Calculated properties

Calculations on HfGe₃O₈ (P1̄) (ordered P1̄ structure with 46% unlike-atom pairs) with hybrid DFT (HSE06) yield an energy relative to the P2 order of -1.180 meV/atom.
With rev-vdW-DF2, we obtain for Hf2ZrSnS8 (P1) an energy relative to the P2 order of -0.469 meV/atom.